K2TaNbO6 (space group Cm) was studied in GW (G₀W₀@r2SCAN), where its theoretical E_gap equals 3.55 eV. When KTa0.5Nb0.5O3 (alloy) is measured, the band gap is 3.6 eV.
Within DFT (PBEsol), O3-sodium cobalt oxide (+1% axial strain along [1-100] at fixed cross-section) is found to have a lowest optical phonon frequency at Γ (imaginary shown as negative) of 191.8 cm⁻¹.
Zr3Pd5 (space group P4/mmm) was studied in r2SCAN meta-GGA, where its c33 equals 264.1 GPa, its c44 equals 46.92 GPa, its Poisson's ratio (Hill) equals 0.359, its longitudinal sound speed in the polycrystalline material equals 4.881 km/s, its S-wave velocity of the polycrystalline material equals 2.287 km/s and its Debye temperature from elastic constants equals 294.8 K.
Within r2SCAN meta-GGA, La3Cu2Sn4 (space group C2/m) (-1% biaxial strain in the (100) plane) is found to have a lattice constant a of 12.03 Å, a unit-cell parameter b of 4.531 Å, a c-axis lattice parameter of 8.915 Å, a mass density of 7.111 g/cm3, an avg. NN distance r_NN of 2.764 Å and a minimum first-shell distance around La of 3.228 Å.
MgCdSe2 (space group Amm2) was studied in HSE06+BSE, where its median optical excitation energy equals 5.160 eV.
Within DFT-LDA, CsClF6 (space group R-3, #148) is found to have an atomic volume of 15.1 A^3/atom.
Sc3Ni2Cu (space group P-3m1, #164) (-0.8% biaxial strain parallel to (0001)) was studied in HISS, where its average DOS within approximately ±0.4 eV of the Fermi level equals 0.497 states/eV per atom, its ΔE vs. the undeformed cell equals 1.160 meV/atom and its average in-plane stress (tensile positive) equals -1.414 GPa.
CaPdSi2Ge (space group I4mm) was studied in HSE06 hybrid DFT, where its atomic volume equals 18.3 A^3/atom.